First-principles data

We ran r²SCAN+rVV10 on a slab model of the monoclinic Hf₀.₅Zr₀.₅O₂ (001) surface (P21/c, free-standing, 7 cation layers) (alternating Hf and Zr planes, bare surfaces) (remark: not checked against measurements) and found that its surface energy γ (mean of both faces) is 1.93 J/m^2, its energy above the bulk monoclinic (P21/c) polymorph is 458.1 meV per cation, its bulk energy of the parent phase with respect to monoclinic P21/c bulk is 0.4 meV per cation and its absolute value of the vacuum-level discontinuity across the film is 0.11 eV.
We ran r²SCAN+rVV10//rev-vdW-DF2 on a (011)-oriented surface of TiSi₂ (titanium disilicide) in Fddd, no. 70 (outer planes as cut: Si2/Ti2/Si2/Si2 at depths of 0.0/1.0/1.9/3.0 Å, axes: 4.8 × 8.3 × 8.5 Å) (remark: not checked against measurements) and found that its surface energy γ is 2.24 J/m^2.
We ran PBEsol on r²SCAN+rVV10 geometries on a free-standing (101) slab of tetragonal (P42/nmc) HfO₂ with 2 cation layers (Miller indices referred to a 3.6 × 3.6 × 5.2 Å cell, 4 H₂O adsorbed per 45 Å² surface cell on each side) (remark: the same calculation in r2SCAN+rVV10 missed its lab check; it may have no barrier to the lower form; only metastable) and found that its surface energy γ (mean of both faces, relative to the crystal and free H2O at 0 K) is -0.37 J/m^2 and its energy of adsorption on the initially bare film, per H₂O (negative when energetically favoured) is -1.080 eV.
We ran r²SCAN+rVV10//rev-vdW-DF2 on a (111)-oriented surface of HfSi (hafnium monosilicide) in Pnma, no. 62 (outer planes as cut: Si/Hf/Si/Si at depths of 0.0/0.1/0.8/1.2 Å, axes: 6.9 × 3.8 × 5.2 Å) (remark: not checked against measurements) and found that its surface energy γ (at mid-range chemical potentials) is 2.53 J/m^2.
We ran r²SCAN on r²SCAN+rVV10 geometries on an unsupported w-AlN(112̄0) film (P6_3mc, 7 cation layers) (before adsorption) (remark: not checked against measurements) and found that its surface energy γ (mean of both faces) is 2.54 J/m^2, its energy referenced to the bulk hexagonal wurtzite (P63mc) crystal is 605.5 meV per cation and its absolute value of the vacuum-level discontinuity across the film is 0.00 eV.
We ran r²SCAN+rVV10 on a free-standing (101) slab of tetragonal (P42/nmc) ZrO₂ with 5 cation layers (Miller indices referred to a 3.6 × 3.6 × 5.2 Å cell, 1 NH₃ adsorbed per 45 Å² surface cell on each side) (remark: not checked against measurements) and found that its surface energy γ (mean of both faces, relative to the crystal and free NH3 at 0 K) is 1.00 J/m^2, its excess energy over the bulk monoclinic (P21/c) polymorph and free NH₃ molecules at 0 K is 344.6 meV per cation, its bulk energy of the parent phase with respect to monoclinic P21/c bulk is 60.9 meV per cation and its energy of adsorption on the initially bare film, per NH₃ (negative when energetically favoured) is -1.309 eV.
We ran HSE06 on r²SCAN+rVV10 geometries on a free-standing GeO₂(001) thin film (rutile, P42/mnm, 6 cation layers) (before adsorption) (remark: not checked against measurements) and found that its surface energy γ (mean of both faces) is 2.10 J/m^2, its relative energy with respect to the bulk rutile phase (P42/mnm) is 845.6 meV per cation and its absolute value of the vacuum-level discontinuity across the film is 0.00 eV.
When a (100)-oriented surface of Rh₂Si in Pnma, no. 62 (outer planes as cut: Rh/Rh/Rh/Rh at depths of 0.0/0.7/1.0/1.7 Å, axes: 5.5 × 3.9 × 7.4 Å) is calculated with r²SCAN+rVV10//rev-vdW-DF2 (remark: not checked against measurements), the surface energy γ (at mid-range chemical potentials) is 3.29 J/m^2.
When a (202̄3)-oriented surface of Ru (ruthenium) in P6₃/mmc, no. 194 (miscut from (101̄1), no reconstruction, short first interlayer spacing on the terrace, lowest-energy step-edge termination (PBEsol), minimum coordination number 7 at Ru) is calculated with r²SCAN+rVV10 on rescaled PBEsol geometries (remark: not checked against measurements), the surface energy γ is 3.66 J/m^2.
We ran optB88-vdW//rev-vdW-DF2 on the (331) surface of PtAl2 in Fm-3m (outer planes as cut: Al/Al/Pt/Al at depths of 0.0/0.7/1.0/1.4 Å) (remark: not checked against measurements; the surface reconstructs far from this termination) and found that its surface energy γ (at mid-range chemical potentials) is 1.39 J/m^2.
When a free-standing (10-10) film of 6 cation layers cut from wurtzite (P63mc) ZnO (2×1 cell, with 3 H2O taken up on each face per 34 Å² cell) is calculated with LDA on r²SCAN+rVV10 geometries (remark: the same calculation in r2SCAN+rVV10 missed its lab check), the surface energy γ (mean of both faces, relative to the crystal and free H2O at 0 K) is -0.97 J/m^2 and the energy of adsorption on the initially bare film, per H₂O (negative when energetically favoured) is -1.472 eV.
We ran one-shot HSE06 on r²SCAN+rVV10 orbitals and geometries on a free-standing (110) film of 4 cation layers cut from rutile (P42/mnm) TiO2 (2×1 cell, with 1 H2O taken up on each face per 38 Å² cell) (remark: the same calculation in r2SCAN+rVV10 missed its lab check) and found that its surface energy γ (mean of both faces, relative to the crystal and free H2O at 0 K) is 0.18 J/m^2 and its energy of adsorption on the initially bare film, per H₂O (negative when energetically favoured) is -0.669 eV.
We ran rev-vdW-DF2 on a (213)-oriented surface of Al₃Ti (titanium trialuminide) in I4/mmm, no. 139 (outer planes as cut: Ti/Al/Al/Al at depths of 0.0/0.4/0.7/1.1 Å, axes: 3.8 × 3.8 × 8.6 Å) (remark: not checked against measurements) and found that its surface energy γ (at mid-range chemical potentials) is 2.25 J/m^2, its surface energy γ (Al-poor limit) is 2.16 J/m^2 and its surface energy γ (Al-rich limit) is 2.33 J/m^2.
We ran r²SCAN+rVV10//rev-vdW-DF2 on a (211)-oriented surface of WSi₂ (tungsten disilicide) in I4/mmm, no. 139 (outer planes as cut: Si/Si/W/Si at depths of 0.0/0.5/0.9/1.4 Å, axes: 3.2 × 3.2 × 7.9 Å) (remark: not checked against measurements) and found that its surface energy γ (at mid-range chemical potentials) is 2.87 J/m^2.
When the (4 3 1̄)-oriented surface of MoSi₂ (molybdenum disilicide) (C11b structure, unreconstructed, vicinal to (110), second lowest-energy edge termination in PBEsol at midway chemical potentials, whose least coordinated atom is Si with 5 neighbours, with 1 more Si atom per period than the crystal and its terraces would have) is calculated with DFT-PBEsol (remark: not checked against measurements), the surface energy γ (chemical potentials midway between the pure elements' limits) is 2.60 J/m^2.
We ran r²SCAN+rVV10 on an unsupported ultrathin film of alpha-phase Al₂O₃ (corundum, R3̄c) consisting of 12 cation layers parallel to (101̄0) (Miller indices based on a 4.8 × 4.8 × 13.0 Å unit cell, each surface carrying 2 extra O in peroxide form per 62 Å² cell) (remark: not checked against measurements) and found that its surface energy γ (mean of both faces, relative to the crystal and free O2 at 0 K) is 2.45 J/m^2, its total energy referenced to the bulk alpha phase (corundum structure, R3̄c) and isolated O₂ molecules (T = 0 K) is 392.6 meV per cation, its E_ads per O bound as peroxide (vs. bare film + O₂, negative if favorable) is -0.399 eV and its absolute value of the vacuum-level discontinuity across the film is 0.00 eV.
We ran DFT-PBEsol on the (6 5 1̄)-oriented surface of W (tungsten) in Im3̄m, no. 229 (vicinal to (110), no surface reconstruction) (remark: not checked against measurements) and found that its surface energy γ is 3.76 J/m^2.
When a free-standing SnO₂(110) thin film (rutile, P42/mnm, 4 cation layers) (under +2% biaxial strain, clean surfaces) is calculated with LDA on r²SCAN+rVV10 geometries (remark: not checked against measurements), the surface energy γ (mean of both faces, relative to the equally strained crystal) is 1.33 J/m^2, the energy relative to the bulk rutile (P42/mnm) phase without strain is 528.3 meV per cation, the energy of the equally strained crystal that it was cut from relative to the bulk rutile (P42/mnm) phase without strain is 63.1 meV per cation and the absolute value of the vacuum-level discontinuity across the film is 0.00 eV.
We ran r²SCAN on r²SCAN+rVV10 geometries on a free-standing β-Ga₂O₃ (001) slab (C2/m phase) with 6 cation layers (hkl for a 12.2 × 3.0 × 5.8 Å cell, ε_biax = -2%, bare) (remark: not checked against measurements) and found that its surface energy γ (mean of both faces, relative to the equally strained crystal) is 1.75 J/m^2, its energy relative to the bulk β (C2/m) phase without strain is 354.3 meV per cation, its energy of the equally strained crystal that it was cut from relative to the bulk β (C2/m) phase without strain is 28.1 meV per cation and its absolute value of the vacuum-level discontinuity across the film is 0.00 eV.
When a free-standing (110) film of 16 cation layers cut from zinc blende (F-43m) GaN (indexed on a 4.5 × 4.5 × 4.5 Å cell, bare) is calculated with PBEsol on r²SCAN+rVV10 geometries (remark: not checked against measurements), the surface energy γ (mean of both faces) is 1.94 J/m^2, the energy referenced to the bulk hexagonal wurtzite (P63mc) crystal is 228.3 meV per cation, the energy of the crystal that it was cut from relative to the bulk wurtzite (P63mc) phase is 11.9 meV per cation and the absolute value of the vacuum-level discontinuity across the film is 0.00 eV.
We ran DFT-PBEsol on a (112)-oriented surface of Al (aluminum) in Fm3̄m, no. 225 (vicinal to (111), no surface reconstruction) (remark: not checked against measurements) and found that its surface energy γ is 1.13 J/m^2. In the lab, Al (fcc, Fm-3m) shows a mean surface energy of 1.1 J/m².
We ran HSE06 on r²SCAN+rVV10 geometries on a free-standing (0001) film of 4 cation layers cut from hexagonal (P-3m1) La2O3 (indexed on a 3.9 × 3.9 × 6.1 Å cell, bare) (remark: not checked against measurements) and found that its surface energy γ (mean of both faces) is 0.72 J/m^2, its energy relative to the bulk hexagonal (P-3m1) phase is 302.1 meV per cation and its absolute value of the vacuum-level discontinuity across the film is 0.00 eV.
When a (113)-oriented surface of NiSi₂ (nickel disilicide) (fluorite structure, unreconstructed, terrace ending in a whole Si-Ni-Si layer, vicinal to (111), lowest-energy edge termination in PBEsol at midway chemical potentials, whose least coordinated atom is Si with 5 neighbours, stoichiometric) is calculated with LDA on rescaled PBEsol geometries (remark: not checked against measurements), the surface energy γ is 1.58 J/m^2.
We ran r²SCAN+rVV10//rev-vdW-DF2 on a (111)-oriented surface of RuSi (ruthenium monosilicide) in Pm3̄m, no. 221 (outer planes as cut: Si/Ru/Si/Ru at depths of 0.0/0.8/1.7/2.5 Å) (remark: not checked against measurements) and found that its surface energy γ (at mid-range chemical potentials) is 2.34 J/m^2.